Computed values

PbMnMgF6 (P312) | DFT-PBEsol | mean electron effective mass 0.65 m_e
Nb8Cu (I4/mmm) | PET-OMat-S (machine-learned potential) | bulk modulus 170 GPa